Computed values

Within r2SCAN meta-GGA, a Ba–F defect pair (Ba_Hf–F_O) in monoclinic HfO2 (net charge -3, at the O lattice position having 3 Hf atoms 2.04 to 2.14 Å away) is found to have an O Bader charge (one atom, 3.0 Å from the defect center) of -1.34 e, an O Bader charge (one atom, 3.1 Å from the defect center) of -1.39 e, an O Bader charge (one atom, 3.3 Å from the defect center) of -1.28 e, a Hf Bader charge (one atom, 3.4 Å from the defect center) of 2.64 e, a ⟨q_Bader⟩ over 2 O atoms at 3.8 Å from the defect centre of -1.32 e and a Hf Bader charge (one atom, 3.9 Å from the defect center) of 2.48 e.
An O atom (bonded to H and C, and to Ga of the surface) of intact adsorbed iPrOH on bare (110) face of In0.5Ga0.5As (surface concentration Γ = 0.69 nm⁻²) was studied in r2SCAN on r2SCAN+rVV10 geometries (remark: the alloy is an ordered stand-in), where its initial-state Bader charge of O (no core hole) equals -1.23 e, its atoms-in-molecules (AIM) charge on O with the core vacancy present and its charge counted equals -0.81 e and its ΔN_Bader of the adsorbate (core-hole state minus ground state, overestimates charge transfer) equals 0.26.